DFT results

| crystal | case | measured | theory | lattice constant a [Å] | density [g/cm³] | mean distance to the nearest neighbour [Å] | shortest distance from C to its first shell of neighbours [Å] | longest distance from C to its first shell of neighbours [Å] | strain normal to the (111) plane [%] |
|---|---|---|---|---|---|---|---|---|---|
| beta-silicon carbide | -1.5% biaxial strain in the (111) plane | unstrained SiC (β (3C), F-43m): density 3.21 g/cm³ (293 K); unstrained SiC (β, F-43m): a = 4.358 Å | PBE | 4.339 | 3.261 | 1.874 | 1.874 | 1.892 | 0.307 |